{"compound": "Mg0.631Zn0.369O", "space_group": "Fm-3m", "system": "random alloy", "method": "HSE", "calculated band-gap energy [eV]": 4.54}
{"compound": "WNiP", "space_group": "P-62m", "method": "r²SCAN", "calculated band-gap energy [eV]": 0.00}